Computed values

When AgIn (P$\bar{3}$m1) (under biaxial strain of +2% in the (0001) plane) is calculated with r2SCAN meta-GGA (remark: doubtful: the k-mesh, or the interpolation on it, may be too coarse), the near-Fermi-level density of states (DOS, window half-width ≈ 0.2 eV) is 0.342 states/eV per atom and the Fermi-surface average of v$_F$ is 10.08 10⁵ m/s. When Ta$_6$GaPb (Pm$\bar{3}$) is calculated with DFT (PBE), the near-Fermi-level density of states (DOS, window half-width ≈ 0.2 eV) is 1.352 states/eV per atom. We ran DFT (PBEsol) on Sr2MnFeO6 (P4/mmm) (+1.5% shear strain between [110] and [001]) and found that its near-Fermi-level density of states (DOS, window half-width ≈ 0.2 eV) is 0.275 states/eV per atom, its spin polarization near the Fermi level is 32.20 %, its largest local spin magnetic moment μ$_{spin}$ is 2.791 Bohr magnetons, its strain energy is 0.858 meV/atom and its tangential stress is 1.692 GPa. We ran DFT (PBEsol) on RuCu$_2$ (Fm$\bar{3}$m) (in the unit cell of CoCu$_2$) (remark: doubtful) and found that its near-Fermi-level density of states (DOS, window half-width ≈ 0.2 eV) is 0.743 states/eV per atom and its spin polarization near the Fermi level is -21.88 %. When HfTiN$_2$ (Pmmn) (under biaxial strain of -1.5% in the (001) plane) is calculated with DFT (PBE), the near-Fermi-level density of states (DOS, window half-width ≈ 0.2 eV) is 0.345 states/eV per atom. We ran DFT (PBEsol) on NbWGeSi3 (Amm2) (+1.2% biaxial strain in the (100) plane) and found that its near-Fermi-level density of states (DOS, window half-width ≈ 0.2 eV) is 0.271 states/eV per atom, its strain energy is 6.397 meV/atom and its mean in-plane stress σ$_∥$ (positive = tensile) is 5.860 GPa. When TaC (P6$_3$mc) (in the unit cell of TaN) is calculated with DFT (PBE), the near-Fermi-level density of states (DOS, window half-width ≈ 0.2 eV) is 0.735 states/eV per atom and the Fermi-surface average of v$_F$ is 3.959 10⁵ m/s. When RuNiBi$_2$ (P$\bar{3}$m1) is calculated with DFT (PBEsol), the near-Fermi-level density of states (DOS, window half-width ≈ 0.2 eV) is 0.723 states/eV per atom. When TiN (under biaxial strain of +3% in the (001) plane) is calculated with DFT (PBE), the near-Fermi-level density of states (DOS, window half-width ≈ 0.2 eV) is 0.457 states/eV per atom, the Fermi-surface average of v$_F$ is 6.624 10⁵ m/s, the strain energy is 31.76 meV/atom and the mean in-plane stress σ$_∥$ (positive = tensile) is 16.16 GPa. We ran DFT (PBEsol) on NiSi (Pmmn) and found that its near-Fermi-level density of states (DOS, window half-width ≈ 0.2 eV) is 0.275 states/eV per atom and its Fermi-surface average of v$_F$ is 5.860 10⁵ m/s. We ran DFT (PBEsol) on TiTaCo$_6$ (P4/mmm) (+3.6% strain along [100], no Poisson relaxation) and found that its near-Fermi-level density of states (DOS, window half-width ≈ 0.2 eV) is 1.127 states/eV per atom. When MnCo$_3$Pt$_2$Pd$_2$ (Pmmm) is calculated with DFT-LDA, the near-Fermi-level density of states (DOS, window half-width ≈ 0.2 eV) is 1.667 states/eV per atom, the spin polarization near the Fermi level is -11.21 % and the largest local spin magnetic moment μ$_{spin}$ is 2.203 Bohr magnetons.